Simulation summary

ωB97X-D3(BJ) predicts that the bimolecular gas-phase exchange RhCl3 + SiH2Cl2 → RhHCl2 + SiHCl3 has a newly formed Rh–H bond distance in product 1 of 1.51 Å, a Rh–H Mayer bond order in the first product (new bond) of 0.94, a Hirshfeld charge of Rh in the first product of 0.44 e, a r(Si–Cl) for the bond formed in the second product of 2.03 Å, a Si–Cl Mayer bond order in the second product (new bond) of 1.22 and a Hirshfeld charge of the silicon atom in the second product of 0.35 e.